Computed values

When AlCa6Sb2 (space group P-62m, No. 189) is calculated with r2SCAN+rVV10, the DOS at the Fermi level (SOC included) is 0.34 per eV per atom.

We ran r²SCAN on IrMgNbO6 (space group P4_2nm, No. 102) and found that its average spin moment per Ir atom including induced moments is 1.78 μ_B.

We ran r²SCAN on CrN2Ra (space group Cmce, No. 64) and found that its ⟨V_Bader⟩(Ra) is 27.9 Å3, its ⟨V_Bader⟩(Cr) is 8.8 Å3 and its ⟨V_Bader⟩(N) is 16.0 Å3.

We ran r2SCAN+rVV10 shifted to the HSE06 gap on C18H20O2 (space group P-1, No. 2) and found that its photon energy hν at the 1 per micron onset of direct absorption is 4.64 eV, its calculated onset energy in excess of the band gap E_g is 0.06 eV, its photon energy hν at the 10 per micron onset of direct absorption is 4.73 eV, its direct absorption coefficient at 589 nm is 0.00 per μm and its theoretical maximum power conversion efficiency of a 0.5 μm thick solar cell from direct absorption is 0.0 %.

When C9H5Cl2NO (space group P2/c, No. 13) is calculated with r2SCAN+rVV10, the formation energy relative to the convex hull is 282 meV/atom, the cohesion energy is 5.21 eV per atom and the theoretical density is 1.75 g/cm3.

When AsIrLaO (space group P4/nmm, No. 129) is calculated with r²SCAN, the closest La–O contact distance is 2.38 Å and the closest Ir–As contact distance is 2.46 Å.

We ran r2SCAN+rVV10 shifted to the HSE06 gap on Br4Cl2Cs2Zr (space group C2/m, No. 12) and found that its refractive index in the long-wavelength limit is 1.89, its optical dielectric constant is 3.55, its index of refraction at 589 nm is 1.94, its static electronic birefringence is 0.053, its refractive-index anisotropy at 589 nm is 0.068 and its ν_d is 20.

We ran r²SCAN on BaO2Zn (space group Pna2_1, No. 33) and found that its number of 5p electrons per barium atom in filled states is 5.8, its occupied Ba 5p band center relative to the valence band maximum is -11.09 eV, its number of 3d electrons per zinc atom in filled states is 9.9, its occupied Zn 3d band center relative to the valence band maximum is -4.48 eV, its number of 2p electrons per oxygen atom in filled states is 5.4 and its occupied O 2p band center relative to the valence band maximum is -1.69 eV.

We ran r²SCAN on Pd9PtTi2 (space group P4/mmm, No. 123) and found that its calculated electronic band gap is 0.00 eV.

We ran r2SCAN+rVV10 on ZnSnAs2 (space group P-4m2) and found that its occupied As 4s band center relative to the valence band maximum is -10.97 eV, its number of 4p electrons per arsenic atom in filled states is 4.0 and its occupied As 4p band center relative to the valence band maximum is -2.91 eV.

We ran r2SCAN+rVV10 on Na3CeSb3Se8 (space group R-3m) and found that its Sb quadrupolar coupling constant C_Q (absolute value) is 26.6 MHz and its highest Sb NQR frequency is 7.73 MHz.

We ran HSE on Ag2FeO4Zn (space group P2/m, No. 10) and found that its calculated single-spin-channel band gap is 2.07 eV.

We ran r2SCAN+rVV10 on MnSbSe5Sn2 (space group Cmc2_1, No. 36) and found that its formation energy relative to the convex hull is 66 meV/atom, its cohesion energy is 3.42 eV per atom, its theoretical density is 5.83 g/cm3 and its E_form (SOC) is -0.448 eV per atom.

We ran r²SCAN on In4Sr3 (space group Immm, No. 71) and found that its elastic modulus c11 is 29.6 GPa, its elastic modulus c12 is 20.7 GPa, its elastic modulus c13 is 19.9 GPa, its elastic modulus c22 is 81.6 GPa, its elastic modulus c23 is 17.1 GPa and its elastic modulus c33 is 72.9 GPa.

We ran r²SCAN on GaGeLaSn (space group Pmmm, No. 47) and found that its bulk modulus B_0 is 65 GPa.

When Al2HfPt9 (space group P4/mmm, No. 123) is calculated with r²SCAN, the unscreened Drude ħω_p is 3.54 eV, the lowest principal unscreened plasma frequency is 3.31 eV, the lowest bulk plasmon energy is 21.42 eV, the solar energy absorption of an opaque layer is 43 %, the visible transmittance T_vis at a film thickness of 10 nm is 11 % and the energy width ΔE of the hyperbolic window is 0.00 eV.